Task: estimate the EAM (force field) result for the Fe4Co3 (001) surface in I4/mmm, #139 (9.8 Å film).
Answer: surface energy per unit area 1.81 J m-2

Q: What does r²SCAN give for the MgHg2Zn2Te5 (100) surface in Imm2, #44 (6.7 Å film)?
A: The surface energy per unit area is 0.27 J m-2.

Task: estimate the PBEsol result for the Fe3RhPd2 (100) surface in Cmmm, #65 (3.8 Å film).
Answer: surface energy per unit area 2.23 J m-2

Q: What does PBEsol give for the Zr2MoAu (110) surface in P4/mmm, #123 (7.2 Å film)?
A: The surface energy per unit area is 1.94 J m-2.

Task: estimate the PET-MAD-S 1.6 (machine-learned potential) result for the TiTaSb (100) surface in I4/mmm, #139 (6.0 Å film).
Answer: surface energy per unit area 1.80 J m-2

Task: estimate the PET-OMAD-S (machine-learned potential) result for the (010) surface of InGaS2 in C2/c (11.9 Å film).
Answer: surface energy per unit area 0.21 J m-2

Q: What does PET-OMAD-S (machine-learned potential) give for the YCu4Zn2 (100) surface in I4/mmm, #139 (15.9 Å film)?
A: The surface energy per unit area is 1.60 J m-2.

Q: What does SevenNet-l3i5 (machine-learned potential) give for the MgCo2B2 (100) surface in I4/mmm, #139 (5.1 Å film)?
A: The surface energy per unit area is 2.34 J m-2.